{"formula": "cubic Ir1 Zr1", "sg": "#221", "xc": "HSE", "net magnetization [Bohr magnetons per atom]": 0.2}
{"formula": "cubic Gd1 In3", "sg": "#221", "xc": "vdW-DF-cx", "remark": "in its own antiferromagnetic order", "net magnetization [Bohr magnetons per atom]": 0.0}